Within r2SCAN with HSE06 band edges, an Y vacancy in alpha-Y2TiO5 (growth environment most conducive to this defect, lattice site 4c (0.14, 0.25, 0.56)) is found to have a formation energy for EF in the middle of the band gap of 2.84 eV.